Crystal, Symmetry, Functional, Result
AgGeNbO5, "C2/c, no. 15", r2SCAN meta-GGA, EFG tensor eigenvalue V_zz for Ag 8.38 ×10²¹ V/m²; electric field gradient asymmetry η at the silver nucleus 0.12; EFG tensor eigenvalue V_zz for Ge -1.70 ×10²¹ V/m²; electric field gradient asymmetry η at the germanium nucleus 0.39; Ge NQCC (absolute value) 8.07 MHz; max. NQR freq. (Ge) 1.33 MHz
calcium silver fluoride (CaAg5F8), "I-4, no. 82", r2SCAN meta-GGA, EFG tensor eigenvalue V_zz for Ca 2.99 ×10²¹ V/m²; electric field gradient asymmetry η at the calcium nucleus 0.00; Ca NQCC (absolute value) 2.95 MHz; max. NQR freq. (Ca) 0.632 MHz
Na3LaSc2Te6, C2/m, r2SCAN+rVV10, EFG tensor eigenvalue V_zz for La 1.91 ×10²¹ V/m²; electric field gradient asymmetry η at the lanthanum nucleus 0.10; La NQCC (absolute value) 9.54 MHz; max. NQR freq. (La) 2.04 MHz; EFG tensor eigenvalue V_zz for Sc -0.26 ×10²¹ V/m²; electric field gradient asymmetry η at the scandium nucleus 0.09
C7H7BrO2, "P2_1, no. 4", r2SCAN+rVV10, EFG tensor eigenvalue V_zz for Br 72.0 ×10²¹ V/m²; electric field gradient asymmetry η at the bromine nucleus 0.04; Br NQCC (absolute value) 537 MHz; max. NQR freq. (Br) 269 MHz
PdAgAu4 intermetallic, "C2/m, no. 12", r2SCAN meta-GGA, EFG tensor eigenvalue V_zz for Ag -1.46 ×10²¹ V/m²; electric field gradient asymmetry η at the silver nucleus 0.34
AgK5O2S, "P4/mmm, no. 123", r2SCAN+rVV10, EFG tensor eigenvalue V_zz for S -0.22 ×10²¹ V/m²; electric field gradient asymmetry η at the sulfur nucleus 0.00; S NQCC (absolute value) 0.375 MHz; max. NQR freq. (S) 0.187 MHz
Fe3Ni2Pd3 intermetallic, "Pmmm, no. 47", r2SCAN meta-GGA, EFG tensor eigenvalue V_zz for Ni -1.19 ×10²¹ V/m²; electric field gradient asymmetry η at the nickel nucleus 0.24; Ni NQCC (absolute value) 4.66 MHz; max. NQR freq. (Ni) 2.35 MHz
B2Pd8Sb, "C2/m, no. 12", r2SCAN meta-GGA, EFG tensor eigenvalue V_zz for B 0.29 ×10²¹ V/m²; electric field gradient asymmetry η at the boron nucleus 0.37; B NQCC (absolute value) 0.282 MHz; max. NQR freq. (B) 0.144 MHz; EFG tensor eigenvalue V_zz for Sb 7.88 ×10²¹ V/m²; electric field gradient asymmetry η at the antimony nucleus 0.72
PtRb2STe, "Imm2, no. 44", r2SCAN+rVV10, EFG tensor eigenvalue V_zz for Rb 3.58 ×10²¹ V/m²; electric field gradient asymmetry η at the rubidium nucleus 0.65; Rb NQCC (absolute value) 11.5 MHz; max. NQR freq. (Rb) 6.16 MHz; EFG tensor eigenvalue V_zz for Te -35.6 ×10²¹ V/m²; electric field gradient asymmetry η at the tellurium nucleus 0.34
MgMoFe4, F-43m, r2SCAN meta-GGA, EFG tensor eigenvalue V_zz for Mg 0.00 ×10²¹ V/m²; EFG tensor eigenvalue V_zz for Mo 0.00 ×10²¹ V/m²; EFG tensor eigenvalue V_zz for Fe -8.70 ×10²¹ V/m²; electric field gradient asymmetry η at the iron nucleus 0.00
ZnFeO(AsO4), P212121, r2SCAN+U, EFG tensor eigenvalue V_zz for As 4.96 ×10²¹ V/m²; electric field gradient asymmetry η at the arsenic nucleus 0.93; As NQCC (absolute value) 37.3 MHz; max. NQR freq. (As) 21.1 MHz
InTi3S6, R-3, r2SCAN meta-GGA, EFG tensor eigenvalue V_zz for In -4.89 ×10²¹ V/m²; electric field gradient asymmetry η at the indium nucleus 0.00; In NQCC (absolute value) 91.4 MHz; max. NQR freq. (In) 15.2 MHz; EFG tensor eigenvalue V_zz for S 1.12 ×10²¹ V/m²; electric field gradient asymmetry η at the sulfur nucleus 0.17
UGeTe, I4/mmm, r2SCAN meta-GGA, EFG tensor eigenvalue V_zz for Ge -23.9 ×10²¹ V/m²; electric field gradient asymmetry η at the germanium nucleus 0.69; Ge NQCC (absolute value) 113 MHz; max. NQR freq. (Ge) 18.2 MHz; EFG tensor eigenvalue V_zz for Te 0.77 ×10²¹ V/m²; electric field gradient asymmetry η at the tellurium nucleus 0.00
Li6Au5Cd, Immm, r2SCAN meta-GGA, EFG tensor eigenvalue V_zz for Cd 1.66 ×10²¹ V/m²; electric field gradient asymmetry η at the cadmium nucleus 0.85
yttrium rhodium indium silicide (Y2Rh5InSi2), "P4/mbm, no. 127", r2SCAN meta-GGA, EFG tensor eigenvalue V_zz for Y -5.74 ×10²¹ V/m²; electric field gradient asymmetry η at the yttrium nucleus 0.76; EFG tensor eigenvalue V_zz for In 4.35 ×10²¹ V/m²; electric field gradient asymmetry η at the indium nucleus 0.00; In NQCC (absolute value) 81.2 MHz; max. NQR freq. (In) 13.5 MHz
Br2CdCl6Ga2, "P-3, no. 147", r2SCAN+rVV10, EFG tensor eigenvalue V_zz for Cd -0.169 ×10²¹ V/m²; electric field gradient asymmetry η at the cadmium nucleus 0.00; EFG tensor eigenvalue V_zz for Ga -5.64 ×10²¹ V/m²; electric field gradient asymmetry η at the gallium nucleus 0.00; Ga NQCC (absolute value) 23.3 MHz; max. NQR freq. (Ga) 11.7 MHz
AgO6Se2Tl, "C2/c, no. 15", r2SCAN meta-GGA, EFG tensor eigenvalue V_zz for Tl -5.35 ×10²¹ V/m²; electric field gradient asymmetry η at the thallium nucleus 0.46; EFG tensor eigenvalue V_zz for Ag 14.7 ×10²¹ V/m²; electric field gradient asymmetry η at the silver nucleus 0.22; EFG tensor eigenvalue V_zz for Se -34.0 ×10²¹ V/m²; electric field gradient asymmetry η at the selenium nucleus 0.07
calcium silver indium silicide (Ca3AgIn3Si2), "P-62m, no. 189", r2SCAN meta-GGA, EFG tensor eigenvalue V_zz for Ca -0.71 ×10²¹ V/m²; electric field gradient asymmetry η at the calcium nucleus 0.50; Ca NQCC (absolute value) 0.700 MHz; max. NQR freq. (Ca) 0.146 MHz; EFG tensor eigenvalue V_zz for Ag -0.63 ×10²¹ V/m²; electric field gradient asymmetry η at the silver nucleus 0.00
vanadium carbide (V3C2), "R-3c, no. 167", r2SCAN meta-GGA, EFG tensor eigenvalue V_zz for V 4.62 ×10²¹ V/m²; electric field gradient asymmetry η at the vanadium nucleus 0.87; V NQCC (absolute value) 5.81 MHz; max. NQR freq. (V) 1.14 MHz; EFG tensor eigenvalue V_zz for C 0.46 ×10²¹ V/m²; electric field gradient asymmetry η at the carbon nucleus 0.00
barium hafnium fluoride (BaHfF6), "R-3m, no. 166", r2SCAN meta-GGA, EFG tensor eigenvalue V_zz for Ba 10.2 ×10²¹ V/m²; electric field gradient asymmetry η at the barium nucleus 0.00; Ba NQCC (absolute value) 58.5 MHz; max. NQR freq. (Ba) 29.2 MHz; EFG tensor eigenvalue V_zz for Hf -14.7 ×10²¹ V/m²; electric field gradient asymmetry η at the hafnium nucleus 0.00
AsGeO6Tl, "P312, no. 149", r2SCAN meta-GGA, EFG tensor eigenvalue V_zz for As 1.68 ×10²¹ V/m²; electric field gradient asymmetry η at the arsenic nucleus 0.00; As NQCC (absolute value) 12.6 MHz; max. NQR freq. (As) 6.32 MHz; EFG tensor eigenvalue V_zz for O -12.3 ×10²¹ V/m²; electric field gradient asymmetry η at the oxygen nucleus 0.45
potassium mercury aluminum bromide (KHg2AlBr4), "P1, no. 1", r2SCAN+rVV10, EFG tensor eigenvalue V_zz for K -0.79 ×10²¹ V/m²; electric field gradient asymmetry η at the potassium nucleus 0.54; K NQCC (absolute value) 1.15 MHz; max. NQR freq. (K) 0.602 MHz; EFG tensor eigenvalue V_zz for Al 0.46 ×10²¹ V/m²; electric field gradient asymmetry η at the aluminum nucleus 0.71
GeK2S2Te, "C2/m, no. 12", r2SCAN+rVV10, EFG tensor eigenvalue V_zz for Ge -8.97 ×10²¹ V/m²; electric field gradient asymmetry η at the germanium nucleus 0.67; Ge NQCC (absolute value) 42.5 MHz; max. NQR freq. (Ge) 6.82 MHz; EFG tensor eigenvalue V_zz for Te 67.9 ×10²¹ V/m²; electric field gradient asymmetry η at the tellurium nucleus 0.05
barium niobium tungsten oxide (Ba4Nb2WO12), "R3m, no. 160", r2SCAN meta-GGA, EFG tensor eigenvalue V_zz for W 14.0 ×10²¹ V/m²; electric field gradient asymmetry η at the tungsten nucleus 0.00